Computed values

hybrid DFT (HSE06) gives I6Rb2Si [No. 225] a calculated direct gap E_g^dir of 0.67 eV.